First-principles data

One NH3 molecule in borosilicate glass (BSG) with 4 B atoms per 15 Si atoms (Si30B8O72 cell) (site of lowest insertion energy in one supercell, nearest atom of the unperturbed glass 2.13 Å from its center, tightest contact N–B 1.66 Å, thermal motion neglected) was studied in r²SCAN+rVV10 (remark: the glass is a bond-switching model), where its 7th highest harmonic frequency of the guest (host atoms fixed) equals 830 cm^-1, its 8th highest harmonic frequency of the guest (host atoms fixed) equals 820 cm^-1, its 9th highest harmonic frequency of the guest (host atoms fixed) equals 460 cm^-1, its 10th highest harmonic frequency of the guest (host atoms fixed) equals 270 cm^-1, its 11th highest harmonic frequency of the guest (host atoms fixed) equals 220 cm^-1 and its 12th highest harmonic frequency of the guest (host atoms fixed) equals 210 cm^-1.
Within r²SCAN+rVV10, a wurtzite-type AlN(0001) layer contacted on both sides by grounded RhAl(110) electrodes (8 cation planes thick, CsCl-type RhAl strained to fit the film, abrupt single-domain model, polarized from bottom to top, with one N vacancy in the outermost layer at the bottom interface, one per 83 Å², neutral cell, planes counted from the interface that the polarization points away from) (remark: not checked against measurements; the electrode is strained by up to 6.4%; an electrode reconstructed) is found to have a shift of the local bands in cation layer 7 caused by the defect, measured from the Fermi energy of 0.00 eV and a shift of the local bands in cation layer 8 caused by the defect, measured from the Fermi energy of 0.01 eV.
Within r²SCAN with semicore states, an O atom (bonded to 4 In at 2.15 to 2.22 Å) in amorphous In-Zn oxide (In:Zn = 5:1) (defect-free, quenched sample 5) (remark: such values missed their lab check; a learned potential made the glass) is found to have an electric quadrupole coupling constant C_Q of the O-17 nucleus of -2.73 MHz.
The Li_Mo defect in trimolybdenum silicide [Pm-3n] (rich limits from the elemental reference phases or the onset of spontaneous vacancy formation, neglecting secondary compound phases) was studied in PBEsol on r²SCAN geometries (remark: not checked against measurements), where its dissolution energy of Li from bulk Li (Mo-rich) equals 1.24 eV and its dissolution energy of Li from bulk Li (Si-rich) equals 0.75 eV.
An O atom (bonded to 2 Ga and 2 Zn; 3.93 Å from the defect) at interstitial H (charge -1; as H on metal; nearest metals Zn at 1.6 Å, Zn at 1.8 Å, Ga at 3.1 Å, Ga at 3.2 Å and Zn at 3.3 Å) in amorphous Ga-Zn mixed oxide with a molar Ga-to-Zn ratio of 1:1 was studied in r2SCAN (remark: not checked against measurements; a learned potential made the glass; usually not the lowest form at this charge; without the cell's charged background, about 0.2 eV higher per unit of positive charge; with the core hole its sign may differ), where its O 1s binding energy shift without final-state effects, relative to the O average in the defect-free film equals 0.32 eV and its O 1s binding energy shift without final-state effects, relative to the same atom in the absence of the defect equals -0.20 eV.
Within PBE0-D3(BJ)/SMD//B3LYP-D4, the aqueous cleavage of the Si-O bond of SiH3-OH by water (3 further explicit waters, in pure water, associative path) (remark: this method missed its lab check; in ωB97M-V/SMD it lies below a neighboring minimum, so is no barrier from that side) is found to have a Gibbs free energy of the first transition state (Si-O bond formation and 2 H transfers) relative to the separated reactants at 25 °C of 83.8 kJ/mol and a G_rel of the second TS (Si–O bond rupture with 2 H transfers, 25 °C, isolated reactants = 0) of 83.2 kJ/mol.
the ligand-dissociation step Pt(cyclo[CCHCHCHCH])* ⟶ Pt* + cyclo[CCHCHCHCH]* at the Pt(111) surface was studied in harmonic transition-state theory on r²SCAN+rVV10//rev-vdW-DF2 (remark: the same calculation in rev-vdW-DF2 missed its lab check on barriers; an adsorbate's ring lies on the surface, and has nearly left its metal; the saddle has no imaginary mode on a rigid slab), where its log10(kf/s⁻¹) at 200 °C equals 2.8, its log10(kf/s⁻¹) at 300 °C equals 4.6 and its log10(kf/s⁻¹) at 400 °C equals 5.9.
Within harmonic transition-state theory on optB88-vdW//rev-vdW-DF2, dissociation of adsorbed Al(Me-amd)(CH3) into adsorbed Al(CH3) and adsorbed Me-amd on the Al/Ru-terminated (110) surface of RuAl (Me-amd: N,N'-dimethylacetamidinate) (remark: the same calculation in rev-vdW-DF2 missed its lab check on barriers) is found to have a log10(kf/s⁻¹) at 200 °C of 6.9, a log10(kf/s⁻¹) at 300 °C of 7.5, a log10(kf/s⁻¹) at 400 °C of 7.9 and a log10 kb (s⁻¹ per site, unit coverages) at 300 °C of 8.0.
Within HISS, a vanadium-for-Hf substitution in hafnon (hafnium(IV) silicate) (spin state with total moment 1 μB for defect charge 0 and 2 μB for defect charge -1) is found to have a generalized coordinate change ΔQ, charge states 0/-1 of 2.54 amu^½ Å and a maximum atomic displacement between charge states 0 and -1 of 0.34 Å.
Within LAK on r²SCAN geometries, an In atom (bonded to 5 O; 3.08 Å from the defect) at an O vacancy holding one H (charge -1; as H on metal; the missing O was bonded to 3 In; nearest metals In at 2.0 Å, In at 2.1 Å, In at 2.3 Å, In at 3.1 Å and In at 3.3 Å) in amorphous In-Ga-Zn oxide (In:Ga:Zn = 4:1:1) (remark: such values missed their lab check, which had only other elements; a learned potential made the glass; metals trap two of the electrons, and in HSE06 such forms are almost never as stable as charge +1; includes a lasting rearrangement of the glass) is found to have a ¹¹⁵In quadrupolar coupling constant C_Q of 216 MHz.
Within r²SCAN ΔSCF on r²SCAN+rVV10 geometries, a surface Zr atom (bonded to 6 O, and to Cl of the adsorbate; 1.3 Å below the adsorbate-free surface's top heavy atom; one of 2 alike) beside intact adsorbed BCl3 on bare monoclinic ZrO2(-111) (coverage 0.75 per nm²) (remark: its lab check passed, but had no case like this; its calibration, in a metal, may not carry over; less sure for a transition metal in a compound) is found to have a Zr 3d5/2 core-level binding energy (CLBE, from the surface's pre-adsorption vacuum level, aligned to one measured peak) of 186.80 eV.
Within transition-state theory on rev-vdW-DF2//r²SCAN+rVV10, the etch step (*O)SiF3 + Cl2(g) → *OCl + SiClF3(g) (Cl2 breaking the last Si-O back bond; once the site has reacted with 1 HF) on (0001) surface of α-quartz SiO2 with 9.7 F per nm² (1.44 nm² supercell) (remark: r2SCAN+rVV10 missed its lab check on barriers; a lower path may exist) is found to have a log10(rate/s⁻¹) per free site, from the gas at 1 Torr and 25 °C of -38.5, a log10(rate/s⁻¹) per free site, from the gas at 1 Torr and 250 °C of -21.1, a log10(rate/s⁻¹) per free site, from the gas at 1 Torr and 600 °C of -11.7, a log10(k/s⁻¹) from the adsorbed state at 25 °C of -31.5 and a log10(k/s⁻¹) from the adsorbed state at 250 °C of -13.2.
[Bi(CH3N5)(OH)2(H2O)3]⁺ in aqueous solution (distorted octahedral, singlet, ligand bound by 1 ring N, protonated at ring N; ligand, in any protonation state: 5-aminotetrazolate) was studied in ωB97M-V/SMD//B3LYP-D4 with no outer waters, where its net atomic charge of bismuth from intrinsic atomic orbitals equals 1.71 e, its intrinsic atomic orbital charge on the 5-aminotetrazolate ligand equals 0.20 e, its ⟨q_IAO⟩ of the H₂O ligands equals 0.07 e, its average IAO charge per hydroxide ligand equals -0.56 e and its most positive IAO partial charge among the hydrogen atoms equals 0.428 e.
Within rev-vdW-DF2//r²SCAN+rVV10, the etch step *Ga + *OH + HBr(g) → *Ga-Br + H2O(g) (HBr turning OH into H2O) on GaN (0001) face bearing H2O on one in four first-layer Ga atoms and OH on all the others (1.05 nm² supercell) (remark: not checked against measurements; other bonds change too; the polar slab has an unscreened field; the surface is metastable, as it has a lower form) is found to have an E_rxn, isolated reactants to isolated products of -0.43 eV and a final-state energy before desorption, relative to the separated reactants of -0.52 eV.
Within HSE06 on r²SCAN+rVV10 geometries, α-PbO2-type TiO2 with 1 Sc for Ti and 1 P for Ti in 16 formula units (lowest arrangement found, stress-free) (remark: the same calculation in r2SCAN+rVV10 missed its lab check; these methods wrongly put other TiO2 phases below rutile; the α-PbO2-type cell's phonons weren't tested) is found to have a ΔE_tot w.r.t. the rutile-type phase of -29.7 meV per formula unit.
Within r2SCAN, an O atom (bonded to 2 Ga and 1 Zn; 2.37 Å from the defect) at interstitial H (charge -1; as H on metal; nearest metals Ga at 1.6 Å, Zn at 1.8 Å, Ga at 3.1 Å, In at 3.2 Å and Ga at 3.3 Å) in amorphous indium gallium zinc oxide with an atomic ratio of In:Ga:Zn = 1:3:2 (remark: not checked against measurements; a learned potential made the glass; usually not the lowest form at this charge; without the cell's charged background, about 0.2 eV higher per unit of positive charge; with the core hole its sign may differ) is found to have an O 1s binding energy shift without final-state effects, relative to the O average in the defect-free film of -0.36 eV and an O 1s binding energy shift without final-state effects, relative to the same atom in the absence of the defect of -0.21 eV.
substitutional N_O defect at the (010) 180° domain wall of Pca2_1 ZrO2 (tetragonal motif maintained across the boundary, polar layers not offset, defect with charge -1 at (0.25, 0.25, 0.25) in the paraelectric parent cell, O site in 4-fold coordination, 54 Å² of boundary per defect) was studied in r²SCAN+rVV10, where its shortest bond distance around N at the energetically preferred domain-wall site equals 2.10 Å, its Bader partial charge of the nitrogen atom at its most favorable site at the domain wall equals -1.68 e, its shortest bond length of N in the energetically favoured domain equals 2.10 Å and its net atomic charge of N from Bader analysis, preferred domain equals -1.68 e.
Within HSE06, the (N_O + Mg_Hf) complex in hafnium zirconate [Pc] (polar orthorhombic phase, Hf and Zr in alternate (001) planes, charge +2, spin 1/2, on the O site with 2 Hf and 1 Zr at a mean 2.11 Å, about C1 symmetry, nucleus: O with 2 Hf at 2.12 to 2.21 Å and 2 Zr at 2.13 to 2.29 Å, 2.56 Å from the atom with the most spin) is found to have a p-orbital spin population in the atom's PAW sphere of 0.012 electrons.
Within r2SCAN, an In atom (neighbours O at 2.16, 2.18, 2.22, 2.24 and 2.37 Å; H at 1.77 Å; nearest metal Ga at 2.89 Å; 1.77 Å from the defect) at interstitial H (charge -1; as H on metal; nearest metals In at 1.8 Å, In at 2.7 Å, Zn at 2.8 Å, Zn at 2.9 Å and Zn at 3.5 Å) in amorphous indium gallium zinc oxide with an atomic ratio of In:Ga:Zn = 2:1:1 (remark: such values missed their lab check, which had only other elements; a learned potential made the glass; usually not the lowest form at this charge) is found to have a ¹¹⁵In quadrupolar coupling constant C_Q of -213 MHz and a ηQ of 0.47.
Within r²SCAN on r²SCAN+rVV10 geometries, an F atom (bonded to 2 Pd of the surface) of reacted ClF3 (split into Cl (on Pd) and 3 × F (on Pd)) on uncovered (111) face of palladium (adsorbate coverage of 0.95 per nm²) (remark: other products may be lower) is found to have a ground-state QTAIM charge of F of -0.61 e, a net Bader charge of the core-ionized fluorine atom, core-hole charge included of -0.04 e and a ΔN_Bader of the adsorbate (core-hole state minus ground state, overestimates charge transfer) of 0.47.
The removal of one surface atom as AlF3(g) on rearranged form of fluorinated α-Al2O3(1-102), with terminal F and bridging F, after replacing 1.6 O per nm² by 2 F each (1.22 nm² cell) was studied in r²SCAN+rVV10 (remark: not checked against measurements; a rebuilt layer, which a real surface needn't reach; an upper bound), where its energy required for removal at the least strongly held site found, any ligands being taken from the surface equals 3.26 eV.
Interstitial Pd diffusion in Ti2CN [I41/amd] (chemically ordered alloy) was studied in r2SCAN, where its net atomic charge of Pd from Bader analysis, lowest-energy state equals -0.75 e, its magnetic moment of Pd in the lowest-energy state equals 0 μB, its defect-induced volume change upon relaxation, lowest-energy state equals 20.8 Å^3, its nearest palladium-carbon separation in the lowest-energy state equals 2.07 Å and its nearest palladium-titanium separation in the lowest-energy state equals 2.35 Å.
Ga on As's site near the interface of Al2O3 on cation-terminated In0.5Ga0.5As(001) (0.7 Å into the In0.5Ga0.5As from interface 2, the lower cation-terminated (001) face of In0.5Ga0.5As against Al2O3, at a site bonded to 2 Ga + 2 In) was studied in r2SCAN (remark: one site in one model; one charge is only metastable; its depth differs with its charge; the same calculation in HSE06 missed its lab check), where its (-1/-2) charge transition level above the VBM of In0.5Ga0.5As equals 0.55 eV.
a free-standing (110) slab of tetragonal (P42/nmc) HfO2 with 6 cation layers (hkl in the 3.6 × 3.6 × 5.2 Å cell setting, 1 NH3/26 Å² adsorbed on each face) was studied in HSE06 on r²SCAN+rVV10 geometries (remark: not checked against measurements; it may have no barrier to the lower form; the bare film was held to its symmetry; only metastable), where its mean NH3 uptake energy per molecule, relative to the adsorbate-free film (negative if downhill) equals -1.061 eV.